[r2SCAN] Zr₅C₄ (101̄1) surface (R3̄m, No. 166), t_film = 5.7 Å: ⟨d_NN⟩ = 2.149 Å, distance between the top and bottom atomic planes of the slab = 4.320 Å, minimum atomic pair distance r_min = 2.083 Å
[HSE06] In₆Al₂P₇Sb (R3m, No. 160), tin incorporated on the indium sublattice (site 2 of 6), sublattice concentration 1/18 (remark: doubtful): total spin magnetic moment of the cell = 0.000 μB, maximum atom-resolved spin moment = 0.000 μB
[r2SCAN+rVV10] Ge₉Si₇ (R3m, No. 160), neutral germanium monovacancy (site 1 of 9), 48-site supercell, μ_Ge at the Ge-rich limit (remark: doubtful): E_form = 2.69 eV
[HSE06+D3(BJ)] HfZrVS₆ (R3, No. 146), 2D slab, 2 layers thick: IP = 6.72 eV
[r2SCAN] In₆GaTe₄Se₃ (Cm, No. 8), neutral selenium on the tellurium site (site 2 of 4), supercell of 42 atoms: average nearest-neighbor outward relaxation at the defect site = -0.090 Å, max. displacement of host atoms = 0.116 Å
[MACE-MPA-0 (machine-learned potential)] V₂S₃ (R3̄c, No. 167): mean atomic volume = 16.0 Å³/atom
[PBEsol] Co3PtNi2 (I41/amd): heat of formation = -0.03 eV/atom
[HSE06] RbNaCdO2, (001) film, about 7 Å thick (on the ordered crystal's own axes), with Cs for the outermost Rb: computed minimum direct band gap = 2.617 eV